{"compound": "the aqueous cleavage of the Si-O bond of Si(CH3)3-OSiH3 (a cluster model of a low-k organosilicate) by NH3", "system": "3 further explicit waters, etchant at 1 mol/L, associative path", "method": "LC-ωPBE-D3(BJ)/SMD//B3LYP-D4", "remark": "this method missed its lab check; in ωB97M-V/SMD it lies below a neighboring minimum, so is no barrier from that side", "Gibbs free energy of the first transition state (Si-N bond formation) relative to the separated reactants at 25 °C [kJ/mol]": 75.4}
{"compound": "gaseous IrI4", "method": "PBE0-D3(BJ)", "energy of the quartet relative to the doublet [kJ/mol]": 28.9}
{"compound": "tantalum impurity at the CSL Σ5 (310)[001] symmetric tilt boundary in fcc rhodium", "system": "substituting for Rh 0.6 Å from the boundary plane, one solute atom per 0.91 nm²", "method": "r²SCAN", "remark": "this method missed its lab check", "segregation energy from substitutional solution in bulk rhodium (negative when the solute is bound) [eV]": 0.33}
{"compound": "CCHCHCHCH ring adsorbed on Al/Ir-terminated IrAl(110)", "method": "r2SCAN+rVV10//rev-vdW-DF2", "remark": "the same calculation in rev-vdW-DF2 missed its lab check", "formation energy with CH4(g) and H2(g) as reference states [eV]": 6.40}
{"compound": "the gas-phase dissociation Ir(acac)3⁻ → Ir(acac)2 + acac⁻", "system": "acac: acetylacetonato", "method": "ωB97M-V//ωB97X-D3(BJ)", "remark": "not checked against measurements; the ion is at best metastable", "energy change on dissociation at 0 K [eV]": 0.54}
{"compound": "C54 titanium disilicide", "system": "As–vacancy pair moving on the Si sublattice, path: the lowest for long-range travel along one line", "method": "r²SCAN", "remark": "a rival form or path lies close; not checked against measurements", "volume of migration, defined as +∂E_m/∂p [Å3]": 4.0, "slope of migration energy vs. tensile biaxial strain in the (001) plane [meV/%]": -68, "strain coefficient of the migration energy under uniaxial tension along [100] [meV/%]": -29}
{"compound": "a-Ta2O5 with a surface OH coverage of 4.7 per nm²", "system": "reaction [C2H3O2]* + Ru(tmm)(CO)3 → [C2H3O2]Ru(tmm)(CO)2* + CO (Ru(tmm)(CO)3 = tricarbonyl(trimethylenemethane)ruthenium) at a full inhibitor layer of acetic acid (bound by AcOH + OH* → C2H3O2* + H2O; 3.9 per nm²), 1.27 nm² cell", "method": "rev-vdW-DF2//r2SCAN+rVV10", "remark": "not checked against measurements; from a constrained structure, not a true saddle; one patch of a glass that a learned potential made; the slab has a lower form", "ΔE_TS (vs. separated reactants) [eV]": 1.20, "reaction barrier from the adsorbed state [eV]": 1.85}
{"compound": "diamond (carbon)", "system": "substitutional Au atom, charge -1, 2 unpaired electrons, no free-carrier scattering", "method": "r2SCAN + T-matrix and Boltzmann transport", "remark": "this method missed its lab check on dopants that give free carriers; leaves out scattering by the defect's spin or reorientation; rough, as its spin state depends on the k-points", "κ_L at room temperature with 1 × 10¹⁷ defects/cm³ [W m-1 K-1]": 2200, "lattice thermal conductivity at room temperature for a defect concentration of 1 × 10¹⁸ cm⁻³ [W m-1 K-1]": 1920, "lattice thermal conductivity κ_l (300 K, 1e19 defects/cm³) [W m-1 K-1]": 1120, "300 K lattice thermal conductivity at a defect density of 1E20 cm-3 [W m-1 K-1]": 285, "lattice thermal conductivity at room temperature for a defect concentration of 1 × 10²¹ cm⁻³ [W m-1 K-1]": 48.3}
{"compound": "MeSO3H adsorbed on amorphous SiO2 with 2.1 OSiMe3 and 2.1 OH per nm²", "system": "coverage 0.69 per nm², intact", "method": "r2SCAN+rVV10", "remark": "distant slab atoms move, so it may depend on the cell's size; one small patch, and a learned potential made the glass; the surface is metastable, as it has a lower form", "net atoms-in-molecules (Bader) charge on the adsorbate [e]": -0.02, "vacuum-level change caused by the adsorbate [eV]": -0.02}
{"compound": "OH⁻-induced splitting of SiH(SiH3)2-GeH3 (SiGe model cluster) at its Si–Ge bond under aqueous conditions", "system": "3 further explicit waters, etchant at 1 mol/L, an alternative to the lowest path found, direct path with no adduct", "method": "LC-ωPBE-D3(BJ)/SMD//B3LYP-D4", "remark": "this method missed its lab check; ωB97M-V's barriers for Ge and SiGe are far above those from measured etch rates", "Gibbs free energy barrier at 25 °C (largest rise from the reactants or any preceding minimum) [kJ/mol]": 70.5}
{"compound": "gas-phase GeF2(NH2) fragmenting into GeF(NH2) and atomic fluorine", "method": "CCSD(T)//ωB97X-D3(BJ)", "remark": "not checked against measurements", "BDE(0 K) [eV]": 3.12}
{"compound": "isolated slab with 2 metal-atom layers built from bulk ferroelectric Pca21 ZrO2 in the (001) orientation", "system": "polar axis c, with 2 H2O taken up on each face per 27 Å² cell, faces named by its polarization as cut", "method": "LDA on r2SCAN+rVV10 geometries", "remark": "not checked against measurements; the film left that phase as it relaxed, and what it became depends on the search; sensitive to the arrangement of H", "vacuum level step across the film (positive-polarization side minus negative-polarization side) [eV]": 0.00}
{"compound": "amorphous indium zinc oxide (1:5 In:Zn) with one O replaced by F", "system": "at an O site originally bonded to Zn at 1.98 Å, Zn at 2.01 Å, In at 2.16 Å, In at 2.23 Å", "method": "HISS", "remark": "a learned potential made the glass; not checked against measurements; one site in one model; in a larger cell the conduction band may take its electrons", "transition level ε(+1/-1) measured down from the CBM [eV]": -0.71}
{"compound": "gas-phase reaction SnCl2(NCMe) → SnCl2 + MeCN", "system": "NCMe: acetonitrile", "method": "a collision-limit estimate on ωB97M(2)//PBE0-D3(BJ)", "remark": "not checked against measurements", "log10(k∞,max/s⁻¹) at 200 °C": 10.5, "log10(k∞,max/s⁻¹) at 300 °C": 11.6, "log10(k∞,max/s⁻¹) at 400 °C": 12.4}
{"compound": "reaction Ti(N(CH3)2)2(Cp)* → Ti(N(CH3)2)(Cp)* + N(CH3)2* on N/Ti-terminated TiN(100)", "method": "harmonic transition-state theory on r2SCAN+rVV10//rev-vdW-DF2", "remark": "the same calculation in rev-vdW-DF2 missed its lab check on barriers", "base-10 logarithm of the forward reaction rate constant in s⁻¹ at 200 °C": 0.8, "base-10 logarithm of the forward reaction rate constant in s⁻¹ at 300 °C": 3.1, "base-10 logarithm of the forward reaction rate constant in s⁻¹ at 400 °C": 4.7, "log10(k_rev/s⁻¹) at 300 °C, per site at unit coverages": 4.8}
{"compound": "gaseous Ta(NtBu)", "system": "name: (tert-butylimido)tantalum", "method": "PBE0-D3(BJ)//ωB97X-D3(BJ)", "remark": "not checked against measurements; a ground state's spin is unsure", "adiabatic ionization energy [eV]": 6.74}
{"compound": "gaseous PEt3", "system": "name: triethylphosphine", "method": "binary-encounter-Bethe (BEB) theory on Hartree-Fock orbitals with an ωB97M-V threshold", "remark": "not checked against measurements", "total EI cross section (70 eV) [Å²]": 20.2, "total EI cross section (100 eV) [Å²]": 19.5, "total EI cross section (200 eV) [Å²]": 15.2, "total EI cross section (500 eV) [Å²]": 8.77, "total EI cross section (1000 eV) [Å²]": 5.28}
{"compound": "Si0.5Ge0.5(100), with OH on each dimer's Si and H on its Ge, on alternate sides of the row", "system": "(dimethylamino)trimethylsilane adsorbed, 1.22 nm² cell, gas at 10 Pa", "method": "transition-state theory on r2SCAN+rVV10", "remark": "not checked against measurements; one random arrangement of the alloy", "common logarithm of the fraction of sites occupied by the intact molecule at equilibrium at 250 °C, disregarding reactions": -6.3}
{"compound": "reaction TaBr5* + H* → TaBr4* + HBr* on Si-terminated TaSi2(10-12)", "method": "rev-vdW-DF2", "remark": "the barrier may be far too high, as the path may not begin at the reactant's lowest pose", "Ta–Br distance in the transition state, breaking bond [Å]": 4.09, "Br–H distance in the transition state, forming bond [Å]": 1.62, "absolute value of the transition-state imaginary frequency, frozen slab [cm-1]": 125, "Bader charge on the adsorbate in the transition state (net) [e]": -0.73, "ZPE correction to E_a,fwd [eV]": -0.09}
{"compound": "4H-silicon carbide", "system": "complex formed by an O substitutional on C and a P substitutional on C, in its lowest form at each charge", "method": "r²SCAN", "remark": "the pair may not be bound; not checked against measurements", "algebraically smallest eigenvalue of P_ij, the elastic dipole tensor, in the +3 charge state with E_F at the valence-band edge (positive if the crystal expands) [eV]": 4.2, "P_2 (principal elastic dipole components ordered P_1 ≤ P_2 ≤ P_3, positive = expansive), q = +3, E_F = E_VBM [eV]": 20.2, "highest elastic dipole principal value for the defect with charge +3, Fermi level at the top of the valence band (expansion positive) [eV]": 25.9}
{"compound": "β-silicon nitride", "system": "complex formed by H in an interstitial position and O in an interstitial position, net spin 0 μB at charge +1 and 1 μB at charge 0", "method": "HSE06 + one-dimensional multiphonon theory", "remark": "one charge is never the lowest (negative U); the carrier changes its orbital on the way; such values missed their lab check badly, and real capture can be far faster", "direct multiphonon-emission cross section for valence-band hole capture at room temperature, q = 0 [cm²]": 1.7e-22, "direct multiphonon-emission cross section for valence-band hole capture at 450 K, q = 0 [cm²]": 9e-21, "hole trapping coefficient at room temperature via direct multiphonon emission, trap charge state 0 prior to capture [cm³/s]": 2e-15, "activation energy of the hole capture cross section near 300 K for charge state 0 [eV]": 0.27}
{"compound": "ordered Sc0.125Al0.875N", "space_group": "Cm, #8", "system": "Ni in an interstitial position, an ordered alloy", "method": "r2SCAN with HSE06 band edges", "remark": "a lower state may be missing; less sure for a partly filled d or f shell; an unsure finite-size correction; the carriers may be the host's own; a charge may not be stable; the host's gap may be too narrow", "transition level ε(+3/+2) measured from the VBM [eV]": 0.38, "transition level ε(+3/+2) measured down from the CBM [eV]": 4.96}
{"compound": "monoclinic (P21/c) HfO2 with Gd on 6.25% of the cation sites and compensating vacancies on 1.56% of the O sites", "system": "clamped to the polar phase's (001) plane at +1% biaxial strain, in its own lowest orientation, one quasi-random Hf30Gd2O63 cell", "method": "PBEsol", "remark": "not checked against measurements", "ε_r^S (static, mean)": 18.6, "zero-frequency out-of-plane permittivity, strain-clamped, with the long axis along the film normal and an in-plane twofold axis": 15.7, "average high-frequency dielectric constant ε_∞": 4.90, "lowest principal clamped static permittivity ε^S": 15.4, "intermediate principal low-frequency dielectric constant at constant strain, ionic plus electronic": 19.9, "maximum principal value of the clamped static dielectric tensor (constant strain)": 20.4}
{"compound": "Li1 Rh1 Sn4", "space_group": "I4/mcm, #140", "system": "r2SCAN structure", "method": "r2SCAN+SOC + Boltzmann transport with a constant relaxation time", "remark": "the same calculation in r2SCAN missed its lab check on Hall coefficients for a constant mean free path; a component's sign depends on the scattering that is assumed; may not be converged; so anisotropic that a polycrystal's value can lie far from the mean", "ordinary Hall coefficient for B ∥ a and ω_cτ ≪ 1 at 295 K (R_H < 0 for electrons) [×10⁻¹⁰ m³/C]": 1.31, "low-field ordinary Hall coefficient R_H at 295 K for B ∥ c [×10⁻¹⁰ m³/C]": -4.22, "orientation-averaged normal Hall coefficient at 295 K (low field, negative for n-type conduction) [×10⁻¹⁰ m³/C]": -0.538}